DFT-r2SCAN predicts that substitutional niobium (NbSi) in Si (energetically preferred configuration in each charge state) has an elastic dipole P at charge -1, Fermi level at the valence band maximum, with P_ij = P δ_ij (positive for expansion of the host) of 5.7 eV.
r2SCAN+SOC predicts that cubic Cu₂LiSi [Fm-3m, cubic] (remark: not checked against measurements) has a Fermi surface area (both spin channels included) of 33.5 Å⁻², a mean Fermi velocity v_F of 11.2 ×10⁵ m/s and a N(E_F) of 0.217 states/(eV atom).
optB88-vdW//rev-vdW-DF2 gives the reaction SiH2CH3* → CH3* + SiH2* on Si-terminated CoSi2(111) (remark: not checked against measurements) a ΔE_r (each adsorbed species calculated separately) of -0.01 eV.
r2SCAN+rVV10 gives the reaction Si-N + HF → Si-F + H-N of one molecule with one Si-N bond in SiBCN glass (H atomic fraction 8%, model stoichiometry Si₂₈B₂₄N₅₄C₈H₁₀) (at one representative 1.74 Å Si–N bond, attacked Si coordinated by 4 N, leaving N by 1 B and 2 Si at 116° and 121° to that bond) (remark: barely checked against measurements; the glass is a bond-switching model; other bonds change too; this glass's gap and easiest reactions may be those of defects; probably about 0.2 eV too low, to judge by coupled cluster on molecules; the attacked bond doesn't fully break) a transition state energy E_TS (referenced to the free gas and pristine glass) of 0.78 eV and a reaction barrier measured from the molecule's most stable state beside the bond of 0.70 eV.